Calculated properties

According to r2SCAN, Sc6MnZn5 (space group Immm) has a Bader volume averaged over Sc sites of 12.5 Å^3, a Bader volume averaged over Mn sites of 25.2 Å^3 and a Bader volume averaged over Zn sites of 24.9 Å^3.
At the r2SCAN+rVV10 level, Tl6PaCl12 (space group R-3, No. 148) shows a Bader volume averaged over Tl sites of 31.3 Å^3, a Bader volume averaged over Pa sites of 17.7 Å^3 and a Bader volume averaged over Cl sites of 32.7 Å^3.
At the r2SCAN level, SrGaNbO5 (space group C2/c, No. 15) shows a me* (DOS) of 1.2 m0, an effective density of states for electrons at T = 300 K of 3.3e+19 per cm³, an E_CB2 − E_CB1 of 0.15 eV, an effective mass of holes of 3.3 m0, a mh* (DOS) of 5.6 m0 and an effective valence band density of states (300 K) of 3.3e+20 per cm³.
At the r2SCAN+rVV10 level, Na2TlSbS4 (space group P-421c, No. 114) shows a splitting of the top two valence bands of 0.00 eV.
According to r2SCAN, SrMg2Au2In (space group P-3m1, No. 164) has an optical reflectivity R at 450 nm of 72 %, an optical reflectivity R at 550 nm of 69 %, an optical reflectivity R at 633 nm of 60 % and an optical reflectivity R at 650 nm of 59 %.
At the r2SCAN level, Sr3TaN3 (space group P63/m, No. 176) shows a closest Ta–N contact distance of 1.94 Å and a closest Sr–N contact distance of 2.58 Å.
At the r2SCAN level, Pd4CuAl (space group Cmmm, No. 65) shows a magnitude of CQ(Al) of 1.54 MHz and a highest nuclear quadrupole resonance frequency of aluminum of 0.463 MHz.
According to r2SCAN, LaMgIrZn2 (space group Imm2, No. 44) has a theoretical electronic band gap of 0.00 eV.
According to r2SCAN+rVV10, Ba2BeNpS5 (space group Cmc21, No. 36) has a me* (DOS) of 11 m0, an effective density of states for electrons at T = 300 K of 8.9e+20 per cm³, a spacing of the two lowest conduction bands in the spin channel of the CBM of 0.00 eV, an effective mass of holes of 6.5 m0, a mh* (DOS) of 6.3 m0 and an effective valence band density of states (300 K) of 4e+20 per cm³.
According to r2SCAN+rVV10, NaBaSbS3 (space group P21/c, No. 14) has a VBM-referenced center of mass of the occupied S 3p partial DOS of -1.79 eV.
At the r2SCAN level, SrAu2Sn2 (space group C2/m, No. 12) shows an imaginary part of the dielectric constant due to interband transitions at 0.5 eV of 34, an imaginary part of the dielectric constant due to interband transitions at 0.75 eV of 16, an imaginary part of the dielectric constant due to interband transitions at 1 eV of 13, an imaginary part of the dielectric constant due to interband transitions at 1.25 eV of 13, an imaginary part of the dielectric constant due to interband transitions at 1.5 eV of 16 and an imaginary part of the dielectric constant due to interband transitions at 2 eV of 14.
At the HSE06 level, LiTmSiO4 (space group Pnma, No. 62) (remark: 4f levels left out) shows a theoretical electronic band gap of 6.68 eV.
According to r2SCAN shifted to the HSE06 gap, SiO2 (space group P6522) has a n∞ of 1.38, an electronic dielectric constant of 1.92, a real refractive index (589 nm) of 1.39, a Δn (long-wavelength limit) of 0.000, an optical anisotropy Δn (589 nm) of 0.000 and an Abbe value of 87. Experimentally, SiO2 (amorphous) has an electronic permittivity of 2.25. Experimentally, SiO2 (quartz) has a refractive index of 1.544 (white light). Experimentally, SiO2 (quartz, P3121) has a size of the birefringence of 0.009 (approximate value).
According to r2SCAN, Y2Ir5GeB2 (space group P4/mbm) has a ρ × λ (worst axis) of 69.5 ×10⁻¹⁶ Ω m².
According to r2SCAN, ScRhPdBi (space group F-43m, No. 216) has a volume-normalised absorption cross-section of a small spherical particle in water over 400–700 nm of 15 μm²/μm³ and a volume-normalised absorption cross-section of a small spherical particle in water over 700–1350 nm of 7.3 μm²/μm³.
According to r2SCAN, KAl(SO4)2 (space group C2/m, No. 12) has a splitting of the top two valence bands of 0.17 eV.